Simulation summary

formula, system, functional, remark, ligand-uptake reaction energy [eV]
"fluorinated (0001)-oriented alpha-phase Al2O3, fluorine areal density 15.3×10¹⁴ cm⁻²", "reaction Al(acac)* + F* + Sn(acac)2(g) → Al(acac)2* + SnF(acac)(g) at a top Al atom (originally bonded to 3 O and 3 F), simulation cell with a 1.37 nm² cross-section parallel to the surface", rev-vdW-DF2//r2SCAN+rVV10, not checked against measurements; a state may be metastable, -0.50
(0001) facet of LaF3, "reaction La(NH3)* + NH3(g) → La(NH3)2* at a top La atom (originally bonded to 9 F), simulation cell with a 1.33 nm² cross-section parallel to the surface", r2SCAN+rVV10, not checked against measurements; a state may be metastable, -0.14
α-AlF3(01-12) at its fivefold-coordinated site, "reaction AlI* + F* + HI(g) → AlI2* + HF(g) at a top Al atom (originally bonded to 5 F), simulation cell with a 1.92 nm² cross-section parallel to the surface", RPBE//r2SCAN+rVV10, not checked against measurements; a state may be metastable, 1.47
"fluorinated rutile SnO2(110), with 9.3 F per nm²", "reaction SnH* + F* + H2(g) → SnH2* + HF(g) at a top Sn atom (originally bonded to 5 O and 1 F), 1.29 nm² cell", HSE06-D3(BJ)//r2SCAN+rVV10, not checked against measurements; a state may be metastable; sensitive to the slab's thickness, 2.25